DFT results

formula	space group	system	theory	remark	result
orthorhombic LuRuB₄	No. 55	r2SCAN structure, axes c < a < b	r²SCAN + SOC	-	Sharvin conductance per unit area through the (111) plane 0.245 ×10¹⁵ S/m²
hexagonal ScCd₃	No. 194	r2SCAN structure	r²SCAN + SOC	-	Sharvin conductance per unit area through the (0001) plane 0.532 ×10¹⁵ S/m²; Sharvin conductance per unit area through the (101̄0) plane 0.495 ×10¹⁵ S/m²; Sharvin conductance per unit area through the (112̄0) plane 0.504 ×10¹⁵ S/m²; Sharvin conductance per unit area through the (101̄1) plane 0.532 ×10¹⁵ S/m²
hexagonal BaGe₃	No. 194	r2SCAN structure	DFT (r2SCAN)	-	Sharvin conductance per unit area through the (0001) plane 0.673 ×10¹⁵ S/m²; Sharvin conductance per unit area through the (101̄0) plane 0.184 ×10¹⁵ S/m²; Sharvin conductance per unit area through the (112̄0) plane 0.190 ×10¹⁵ S/m²; Sharvin conductance per unit area through the (101̄1) plane 0.555 ×10¹⁵ S/m²
B2 MgAu	No. 221	-	RPBE	not checked against measurements	Sharvin conductance per unit area through the (001) plane 0.797 ×10¹⁵ S/m²; Sharvin conductance per unit area through the (110) plane 0.821 ×10¹⁵ S/m²; Sharvin conductance per unit area through the (111) plane 0.864 ×10¹⁵ S/m²; direction-averaged specific Sharvin conductance 0.824 ×10¹⁵ S/m²